Simulation summary

a ferroelectric o-phase (Pca21) Hf0.5Zr0.5O2 (001) layer between two grounded Ti-terminated TiN (111) contacts (8 cation planes thick, ordered alloy, rock-salt TiN strained to fit the film, abrupt single-domain model, polarization counted from cubic fluorite, with Ti in place of all the outermost cations at its top interface, polarized away from the top interface) was studied in PBEsol with a finer k-mesh on r²SCAN+rVV10 geometries (remark: the same calculation in HSE06 missed its lab check; the film became distorted at an interface), where its electron barrier (interface that the polarization points away from) equals 1.11 eV, its electron barrier (interface that the polarization points toward) equals 0.40 eV, its hole barrier (interface that the polarization points away from) equals 2.89 eV and its hole barrier (interface that the polarization points toward) equals 3.61 eV.
A Zn atom (bonded to 4 O; 3.55 Å from the defect) at an O vacancy holding one H (charge +1; as H on metal; the missing O was bonded to 3 In; nearest metals In at 2.1 Å, In at 2.2 Å, In at 2.9 Å, In at 3.5 Å and Zn at 3.6 Å) in amorphous indium-zinc oxide (1:5 In:Zn) was studied in HSE06 on r²SCAN geometries (remark: such values missed their lab check; a learned potential made the glass), where its quadrupole coupling C_Q of ⁶⁷Zn equals 25.3 MHz.
an isolated B⁰–Cs⁰ atom pair (lowest-lying state found, unrestricted orbitals) was studied in scalar-relativistic r²SCAN, where its net number of unpaired spins (0.2 Å apart) equals 0.00, its net number of unpaired spins (0.25 Å apart) equals 0.00, its net number of unpaired spins (0.3 Å apart) equals 0.00, its net number of unpaired spins (0.35 Å apart) equals 2, its net number of unpaired spins (0.4 Å apart) equals 2 and its net number of unpaired spins (0.6 Å apart) equals 2.
Within HSE06 hybrid DFT, MgCu4In [F-43m] (r²SCAN geometry) is found to have a mean Fermi velocity of 10.2 ×10⁵ m/s.
HfCl4 adsorbed on bare InP(110) (coverage 0.68 per nm², intact) was studied in r²SCAN+rVV10 (remark: this method missed its lab check), where its adsorption energy (negative if bound) equals -1.49 eV.
gaseous WH2Cl (name: chlorodihydridotungsten) was studied in binary-encounter-Bethe (BEB) theory on Hartree-Fock orbitals with an ωB97M-V threshold (remark: not checked against measurements; Hartree-Fock's electronic state may differ from DFT's), where its total electron-impact ionization cross section at 70 eV equals 9.15 Å², its total electron-impact ionization cross section at 100 eV equals 8.74 Å², its total electron-impact ionization cross section at 200 eV equals 6.78 Å², its total electron-impact ionization cross section at 500 eV equals 3.92 Å² and its total electron-impact ionization cross section at 1000 eV equals 2.36 Å².
Within HSE06 ΔSCF on r²SCAN geometries, the Mg–Li complex (MgZn–LiZn) in wurtzite ZnO (charge -1, atom: Li with 4 O at 1.97 to 1.98 Å, part of the defect) (remark: such values missed their lab check, which had only other elements) is found to have a core-level Li 1s binding-energy shift (relative to Li on Zn's site at charge -1) of 0.01 eV.
Within r²SCAN on r²SCAN+rVV10 geometries, a Br atom (bonded to 3 W of the surface) of reacted HBr (split into Br (on W) and H (on W)) on adsorbate-free W (110) facet (adsorbate coverage of 0.88 per nm²) (remark: other products may be lower) is found to have a Bader charge of Br (ground state) of -0.53 e, a Bader charge of Br (with the core hole, counting its charge) of -0.06 e and an adsorbate's gain of Bader electrons with the core hole (which overstates the charge transfer) of 0.54.
Within r²SCAN-D4//ωB97X-D3(BJ), gaseous CrS3 (name: chromium trisulfide) (remark: not checked against measurements) is found to have a vertical ionization energy of 9.23 eV, an adiabatic ionization energy (the cation is rearranged) of 7.98 eV and an adiabatic electron affinity of 3.61 eV.
the electron-induced heterolytic cleavage GeClI → GeI⁺ + Cl⁻ in the gas phase was studied in r²SCAN-D4//ωB97X-D3(BJ) (remark: not checked against measurements), where its thermochemical threshold energy at 0 K equals 7.70 eV.
The reaction Mo(NMe2)4 → C8H23MoN4* + H* (by C-H scission; Mo(NMe2)4 = tetrakis(dimethylamido)molybdenum) on bare (110) face of molybdenum (1.12 nm² supercell) was studied in r²SCAN+rVV10 (remark: this method missed its lab check on barriers; other bonds change too), where its transition-state energy (relative to the separated reactants) equals -3.94 eV.
gaseous NbOCl3 was studied in PBE0-D3(BJ), where its Nb-Cl distance (centre to ligand) equals 2.275 Å, its Nb-O distance (centre to ligand) equals 1.669 Å, its intrinsic atomic orbital charge on the central Nb equals 1.41 e and its Bader charge on the central Nb equals 2.45 e.
the reactant complex of the gas-phase ligand exchange Ir(C2H4)2Cp + Al(CH3)3 → Ir(C2H4)2(CH3) + Al(CH3)2Cp (singlet) was studied in ωB97X-D3(BJ), where its entropy at 298 K and 1 bar relative to the separated reactants equals -204.4 J/(mol K), its Ir-Al distance (additional bond between the two reactants) equals 2.82 Å, its Ir-Al Mayer bond order (additional bond between the two reactants) equals 0.27 and its total Hirshfeld charge on the first reactant's atoms equals 0.37 e.
gaseous Ni(CO)3(N2) (name: tricarbonyl(dinitrogen)nickel) was studied in ωB97M-V without VV10//ωB97X-D3(BJ), where its dipole moment equals 1.23 D.
Within ωB97M-V//ωB97X-D3(BJ), gaseous AlMe2(NH3) (name: amminedimethylaluminium) (remark: not checked against measurements) is found to have a vertical ionization energy of 5.69 eV, an adiabatic ionization energy of 4.73 eV, a vertical electron affinity of 0.13 eV, an adiabatic electron affinity of 0.33 eV and an anion vertical detachment energy of 0.49 eV.
the reaction SiH* → H* + Si* on Rh(111) was studied in rev-vdW-DF2 (remark: this method missed its lab check; the saddle is mainly another motion than the bond's breaking), where its activation barrier from the adsorbed reactant equals 0.56 eV.
An O atom (bonded to 2 Ti at 1.85 to 2.08 Å and 1 Hf at 2.06 Å; 2.4 Å from the defect's centre; 1.5 Å outside the electrode's outer plane) at interstitial F (2.5 Å into the amorphous HfO2 from the electrode's outer plane) in a stack of TiN(001)/a-HfO2/TiN(001) stack with 5.2 extra O atoms per nm² was studied in r²SCAN ΔSCF (remark: atoms' shifts narrowly missed their lab check; one small model of the interface; the stack has a lower, rebuilt form; includes a wider rearrangement of the stack; atoms move off their sites; the oxide's binding energies are probably too high), where its core-level O 1s binding energy (from the Fermi level, calibrated to one measured line) equals 529.31 eV.
Within HSE06 hybrid DFT, C on the O site (CO) in m-ZrO2 (charge +1, spin 1/2, on the O site with 3 Zr at a mean 2.09 Å, about C1 symmetry, nucleus: O with 3 Zr at 2.05 to 2.13 Å, 2.72 Å from the atom with the most spin) (remark: this charge is never the stable one) is found to have a principal ¹⁷O hyperfine value (smallest in size) of -6.35 MHz, a principal ¹⁷O hyperfine value (middle in size) of -6.49 MHz, a principal ¹⁷O hyperfine value (largest in size) of -25.5 MHz and a core-polarization part of the isotropic ¹⁷O hyperfine coupling of 5.10 MHz.
Within r²SCAN+rVV10, layered hexagonal (held flat) Al0.67Sc0.33N with P on 8.33% of the anion sites (stress-free, one quasi-random Al32Sc16P4N44 cell) is found to have an effective coordination number of P of 4.7 and a mean bond length of P of 2.345 Å.
Within LAK on r²SCAN geometries, an O atom (neighbours In at 2.00 Å (which has 6 O), In at 2.09 Å (5 O), In at 2.10 Å (6 O); 3.38 Å from the defect) at an O vacancy holding one H (charge +1; as H on metal; the missing O was bonded to 2 In and 2 Zn; nearest metals In at 1.9 Å, Zn at 1.9 Å, In at 2.4 Å, Zn at 2.4 Å and Zn at 3.7 Å) in amorphous In-Ga-Zn-O (In:Ga:Zn = 2:1:3) (remark: such values missed their lab check; a learned potential made the glass) is found to have a quadrupole coupling C_Q of ¹⁷O of 4.54 MHz and a field-gradient asymmetry η of 0.36.
Within PBE0-D3(BJ)//ωB97X-D3(BJ), gaseous Rh(O)H2⁺ (triplet, rearranged, cation of: dihydridooxorhodium) is found to have an electronic energy of the quintet relative to the triplet of 0.49 eV.
O hopping between interstitial positions in Zr [P63/mmc] was studied in r2SCAN meta-GGA (remark: this method missed its lab check on diffusivities), where its migration barrier for diffusion in three dimensions (without zero-point energy) equals 2.03 eV and its migration barrier for diffusion in three dimensions (with zero-point energy) equals 2.02 eV.
Within a collision-limit estimate on PBE0-D3(BJ), the gas-phase reaction NbCl4(hmds) → NbCl4 + hmds (hmds: bis(trimethylsilyl)amido) (remark: not checked against measurements) is found to have a log10 of an upper bound on the high-pressure rate constant in s⁻¹ (200 °C) of -10.9, a log10 of an upper bound on the high-pressure rate constant in s⁻¹ (300 °C) of -5.2 and a log10 of an upper bound on the high-pressure rate constant in s⁻¹ (400 °C) of -1.2.
The reaction As (adatom) + Si (top layer) → As (top layer) + Si (adatom) (an adatom's exchange into the top layer) on clean Si(001)-(2×1) under +3.0% biaxial strain (2.51 nm² surface cell) was studied in rev-vdW-DF2//r²SCAN+rVV10 (remark: not checked against measurements; a bare dimer is flat rather than buckled in some state; a structure isn't fully relaxed; its electronic state is in doubt; on this stretched face a flat dimer may be lower), where its activation barrier equals 1.11 eV and its reverse barrier equals 1.33 eV.